At the GFN1-xTB (tight binding) level, tetragonal ordered Ga0.8Al0.2P in I-4m2, no. 119 shows a bulk modulus of 69 GPa. According to DFT (PBEsol), Ni3S in C2/m (at 5 GPa) has a volume of 11.1 Å³ per atom. According to DFT (PBEsol), orthorhombic gold(I) oxide (Au2O) in Imma, no. 74 (remark: doubtful: it relaxed to a cell whose proportions differ from the given one's by over 8%) has a volume of 16.3 Å³ per atom. At the DFT (PBEsol) level, MgZn4Se2Te3 in R3m (-1% uniaxial strain along [11-20]) shows a hole mass (harmonic mean over directions) of 0.230 m_e, an energy relative to the unstrained cell of 0.570 meV/atom and a uniaxial stress, positive in tension of -0.626 GPa. According to DFT (LDA), trigonal Sr2MgTe3 in P-3m1, no. 164 has a formation energy of -1.43 eV per atom. According to DFT (r2SCAN), cubic RuPtCuAl in F-43m, no. 216 (remark: doubtful) has a magnetic moment of 0.27 μB per atom. At the DFT (PBEsol) level, tetragonal Mg2GeTe4 in I-42m, no. 121 shows a bulk modulus of 22 GPa. According to rMS-RPBEl, CaC2-II in C2/c (on the lattice of EuC2) has a computed band gap of 2.16 eV.